| formula | space group | method | remark | magnetic moment [μB/atom] |
|---|---|---|---|---|
| Tl4TiO4 | P42/n | r2SCAN | - | 0.00 |
| Pb2TiO6 | Pbcn | r2SCAN+rVV10 | - | 0.00 |
| vanadium nickel carbide (VNiC) | Pma2, no. 28 | r2SCAN | the magnetic order is undecided | 0.17 |
| Zr3O2 | Imm2 | r2SCAN | - | 0.00 |
| Y-Fe-Al compound YFe4Al8 | I4/mmm, no. 139 | r2SCAN | - | 0.54 |
| α-manganese(II) orthogermanate | - | HSE06 | - | 0.00 |
| Fe-Co-Al compound FeCo2Al8 | Immm, no. 71 | r2SCAN | - | 0.00 |
| S3Te2 | P3221, no. 154 | r2SCAN | - | 0.00 |
| tungsten copper silicide (WCuSi2) | I4/mmm, no. 139 | r2SCAN | - | 0.00 |
| AgF3Ge | Pbca, no. 61 | r2SCAN | - | 0.00 |
| calcium zinc hafnium nitride (CaZnHf2N4) | C2/m, no. 12 | r2SCAN | - | 0.00 |
| HgSe | Pnma | r2SCAN+rVV10 | - | 0.00 |
| Sr-Ni-Pd compound Sr2NiPd3 | R-3m, no. 166 | r2SCAN | - | 0.00 |
| C8HS | P1, no. 1 | r2SCAN+rVV10 | - | 0.00 |
| bismuth platinum aluminum selenide (BiPtAlSe4) | Pm, no. 6 | r2SCAN+rVV10 | - | 0.00 |
| Ta2Ni8Cu2Zn5Al3 | R3m | r2SCAN | - | 0.00 |
| yttrium indium titanium oxide (YInTiO5) | P-4m2, no. 115 | r2SCAN | - | 0.00 |
| AlCs4Cu5F24Na2 | P-1, no. 2 | r2SCAN+U | - | 0.06 |
| inverse perovskite OPbSr3 | - | r2SCAN+rVV10 | - | 0.00 |
| Ba5Fe4KMgO19RbW2 | P63mc, no. 186 | r2SCAN | - | 0.00 |
| OSe4SnSr3 | Pna21, no. 33 | r2SCAN | - | 0.00 |
| La2TbTiO6 | P21/c | r2SCAN+U | 4f moments left out; the magnetic order is undecided | 0.10 |
| cobalt nickel germanide (CoNi2Ge2) | Pnma, no. 62 | r2SCAN | - | 0.04 |
| Zr-Ni-Ag compound ZrNiAg2 | Cmcm, no. 63 | r2SCAN | - | 0.00 |